transition-state theory on r²SCAN+rVV10 gives the reaction Ru(tmm)(CO)3 → Ru(tmm)(CO)2* + CO (Ru(tmm)(CO)3 = tricarbonyl(trimethylenemethane)ruthenium) at a full inhibitor layer of 3-hexyne (bound by hexyne + H* → C6H11*; 2.7 per nm²), less one molecule per cell, on amorphous MoO₃ with 4.1 × 10¹⁴ OH/cm² (model of Mo native oxide) (1.46 nm² supercell, gas pressure 10 Pa) (remark: not checked against measurements; an unconfirmed saddle; one patch of a glass that a learned potential made; with estimated vibrations) a log10 of the net turnover frequency in s⁻¹ at 250 °C, neglecting competing reactions of -11.7 and a log10 of the net turnover frequency in s⁻¹ at 350 °C, neglecting competing reactions of -9.8.
transition-state theory on ωB97M-V//r²SCAN+rVV10 gives the reaction Si-H* + HfCp(NMe2)3 → Si-Hf(C5H5)(NMe2)2* + HNMe2 (HfCp(NMe2)3 = (cyclopentadienyl)tris(dimethylamido)hafnium) on hydrogen-terminated silicon (110) surface with one H atom on each topmost Si (1.25 nm² supercell, gas pressure 10 Pa) (remark: r2SCAN+rVV10 missed its lab check on sticking probabilities; a higher saddle may lie on the way) a log10 of the net turnover frequency in s⁻¹ at 150 °C, neglecting competing reactions of -5.3, a log10 of the net turnover frequency in s⁻¹ at 250 °C, neglecting competing reactions of -4.8, a log10 of the net turnover frequency in s⁻¹ at 350 °C, neglecting competing reactions of -4.5 and a log10 of the net turnover frequency in s⁻¹ at 450 °C, neglecting competing reactions of -4.2.
transition-state theory on r²SCAN+rVV10 predicts that the reaction [C2H5O]* + MoCl5 → Cl* + [C2H5O]MoCl4 at a full inhibitor layer of ethanol (bound by EtOH + OH* → C2H5O* + H2O; 4.5 per nm²), less one molecule per cell, on hydroxylated monoclinic ZrO2(-111), with 4.5 bridging OH per nm² (1.33 nm² cell, gas at 10 Pa) (remark: not checked against measurements; in the adsorbed product the ligand only bridges to the surface; no saddle was found; the products lie above the transition state; with estimated vibrations) has a log10 of the net turnover frequency in s⁻¹ at 250 °C, neglecting competing reactions of 4.1, a log10 of the net turnover frequency in s⁻¹ at 400 °C, neglecting competing reactions of 4.1 and a log10 of the net turnover frequency in s⁻¹ at 550 °C, neglecting competing reactions of 4.0.
transition-state theory on ωB97M-V//r²SCAN+rVV10 gives the reaction O-H* + Hf(NMe2)4 → O-Hf(NMe2)3* + HNMe2 (Hf(NMe2)4 = tetrakis(dimethylamido)hafnium) at a full inhibitor layer of (dimethylamino)dimethyl(3,3,3-trifluoropropyl)silane (bound by SiMe2(C2H4CF3)(NMe2) + H* → SiC5H10F3* + C2H7N; 1.7 per nm²) on amorphous HfO2 with 6.7 OH per nm² (1.19 nm² cell, gas at 10 Pa) (remark: not checked against measurements; a surface atom is drawn up, over an unknown barrier; from a constrained structure, not a true saddle; one patch of a glass that a learned potential made; the top may be a constrained point on the way into the layer; with estimated vibrations) a log10 of the net turnover frequency in s⁻¹ at 150 °C, neglecting competing reactions of -9.3, a log10 of the net turnover frequency in s⁻¹ at 250 °C, neglecting competing reactions of -8.6 and a log10 of the net turnover frequency in s⁻¹ at 350 °C, neglecting competing reactions of -8.2.
transition-state theory on optB88-vdW//r²SCAN+rVV10 predicts that the reaction C5H7O2* + H2O → Hacac + OH* at a full inhibitor layer of acetylacetone (enol) (bound by Hacac → C5H7O2* + ½ H2; 2.7 per nm²) on clean Co(0001) surface (1.47 nm² supercell, gas pressure 10 Pa) (remark: r2SCAN+rVV10 missed its lab check on layers' densities and losses; a higher saddle may lie on the way; the loss may only thin the layer) has a log10 of the net turnover frequency in s⁻¹ at 150 °C, neglecting competing reactions of -4.0, a log10 of the net turnover frequency in s⁻¹ at 250 °C, neglecting competing reactions of -3.0, a log10 of the net turnover frequency in s⁻¹ at 350 °C, neglecting competing reactions of -2.4 and a log10 of the net turnover frequency in s⁻¹ at 450 °C, neglecting competing reactions of -1.9.
transition-state theory on optB88-vdW//r²SCAN+rVV10 predicts that the reaction C7H18NO3Si* + H* → C7H19NO3Si at a full inhibitor layer of (3-aminopropyl)triethoxysilane (bound by APTES + H* → SiC7H18NO2* + C2H6O; 0.9 per nm²) on amorphous Al2O3 with 7.2 OH per nm² (1.11 nm² cell) (remark: r2SCAN+rVV10 missed its lab check on layers' densities and losses; one patch of a glass that a learned potential made; the slab has a lower form) has a log10 of the net turnover frequency in s⁻¹ at 150 °C, neglecting competing reactions of -10.0, a log10 of the net turnover frequency in s⁻¹ at 250 °C, neglecting competing reactions of -4.0, a log10 of the net turnover frequency in s⁻¹ at 350 °C, neglecting competing reactions of 0.0 and a log10 of the net turnover frequency in s⁻¹ at 450 °C, neglecting competing reactions of 2.8.
transition-state theory on r²SCAN+rVV10 predicts that the reaction MoCl5 → MoCl4* + Cl* at a full inhibitor layer of butanethiol (bound by BuSH + OH* → C4H9S* + H2O; 5.8 per nm²) on hydroxylated hexagonal La₂O₃(0001) slab with a surface OH concentration of 10.0 nm⁻² (1.20 nm² supercell, gas pressure 10 Pa) (remark: not checked against measurements; a structure isn't fully relaxed; a surface atom is drawn up, over an unknown barrier; from a constrained structure, not a true saddle; the final products' energy is unknown; the slab has a lower form; the surface has many forms, and lower ones may exist; with estimated vibrations) has a log10 of the net turnover frequency in s⁻¹ at 250 °C, neglecting competing reactions of -32.7, a log10 of the net turnover frequency in s⁻¹ at 400 °C, neglecting competing reactions of -25.8 and a log10 of the net turnover frequency in s⁻¹ at 550 °C, neglecting competing reactions of -21.4.
transition-state theory on optB88-vdW//r²SCAN+rVV10 gives the reaction Mo(C6H6)(C6H6·H)* + H2 → MoH(C6H6)* + C6H6·H2 on methylated amorphous SiO2 (a model of SiOCH), with 2.8 Si-CH3 and 1.4 OH per nm², carrying the product of O-H* + Mo(C6H6)2 → O-Mo(C6H6)(C6H6·H)* (1.45 nm² supercell, gas pressure 10 Pa) (remark: not checked against measurements; a lower path may exist; one patch of a glass that a learned potential made; the slab may have a lower form; with estimated vibrations) a log10 of the net turnover frequency in s⁻¹ at 150 °C, neglecting competing reactions of -8.4, a log10 of the net turnover frequency in s⁻¹ at 250 °C, neglecting competing reactions of -6.3, a log10 of the net turnover frequency in s⁻¹ at 350 °C, neglecting competing reactions of -4.9 and a log10 of the net turnover frequency in s⁻¹ at 450 °C, neglecting competing reactions of -3.9.
transition-state theory on optB88-vdW//r²SCAN+rVV10 gives the reaction MoO2Cl2 → MoO2Cl* + Cl* at a full inhibitor layer of CF3C2H4SH (bound by CF3C2H4SH → C3H4SF3* + ½ H2; 5.9 per nm²), less one molecule per cell, on clean Mo(110) surface (1.54 nm² supercell, gas pressure 10 Pa) (remark: not checked against measurements; from a constrained structure, not a true saddle; the rate leaves out the wait in a deeper state, so may be far too fast; the reference layer relaxed to a lower form; the top may be a constrained point on the way into the layer; the top of the way in, as none of the reaction's own was located; with estimated vibrations) a log10 of the net turnover frequency in s⁻¹ at 250 °C, neglecting competing reactions of -2.9, a log10 of the net turnover frequency in s⁻¹ at 400 °C, neglecting competing reactions of -2.4 and a log10 of the net turnover frequency in s⁻¹ at 550 °C, neglecting competing reactions of -2.0.
transition-state theory on optB88-vdW//r²SCAN+rVV10 gives the reaction [C6H5N]H* + Hf(NMe2)4 → [C6H5N]Hf(NMe2)3* + HNMe2 (Hf(NMe2)4 = tetrakis(dimethylamido)hafnium) at a full inhibitor layer of aniline (bound by aniline → C6H6N* + H*; 3.6 per nm²) on clean CoSi₂(111) surface with Si-Co-Si trilayer termination (1.10 nm² supercell, gas pressure 10 Pa) (remark: not checked against measurements; from a constrained structure, not a true saddle; the final products' energy is unknown; with estimated vibrations) a log10 of the net turnover frequency in s⁻¹ at 150 °C, neglecting competing reactions of -65.9, a log10 of the net turnover frequency in s⁻¹ at 250 °C, neglecting competing reactions of -54.8 and a log10 of the net turnover frequency in s⁻¹ at 350 °C, neglecting competing reactions of -47.3.
transition-state theory on optB88-vdW//r²SCAN+rVV10 predicts that the reaction MoCl5 → MoCl4* + Cl* at a full inhibitor layer of (dimethylamino)trimethylsilane (bound by SiMe3(NMe2) → SiC5H14N* + ½ H2; 2.0 per nm²) on clean Cu(100) surface (1.01 nm² supercell, gas pressure 10 Pa) (remark: not checked against measurements; an unconfirmed saddle; the adsorbed precursor is ionized, so this holds only at about one per cell; with estimated vibrations) has a log10 of the net turnover frequency in s⁻¹ at 250 °C, neglecting competing reactions of 4.1, a log10 of the net turnover frequency in s⁻¹ at 400 °C, neglecting competing reactions of 3.1 and a log10 of the net turnover frequency in s⁻¹ at 550 °C, neglecting competing reactions of 0.3.
transition-state theory on optB88-vdW//r²SCAN+rVV10 gives the reaction [C8H17S]* + Ru(EtCp)2 → EtCp* + [C8H17S]Ru(EtCp) (Ru(EtCp)2 = bis(ethylcyclopentadienyl)ruthenium) at a full inhibitor layer of 1-octanethiol (bound by OctSH → C8H17S* + ½ H2; 5.6 per nm²) on pristine TiN(100) (1.78 nm² supercell, gas pressure 10 Pa) (remark: not checked against measurements; from a constrained structure, not a true saddle; its electronic state is in doubt; the final products' energy is unknown; with estimated vibrations) a log10 of the net turnover frequency in s⁻¹ at 150 °C, neglecting competing reactions of -152.3, a log10 of the net turnover frequency in s⁻¹ at 250 °C, neglecting competing reactions of -123.4 and a log10 of the net turnover frequency in s⁻¹ at 350 °C, neglecting competing reactions of -103.7.